DFT results

Within LAK on r2SCAN geometries, an O atom (bonded to 2 In, 1 Ga and 1 Zn at 1.83 to 2.27 Å) in a-InGaZnO4 model prepared by cooling at 270 K/ps (pristine structure from quench run 6) (remark: such values missed their lab check; a learned potential made the glass) is found to have a ¹⁷O C_Q of -1.50 MHz.